Crystal, Space group, Functional, Frequency of the lowest Γ-point optical mode (negative values denote imaginary frequencies) [cm^-1]
Al5N2As2Sb, "R3m, no. 160", PET-OMAD-S (machine-learned potential), 44.42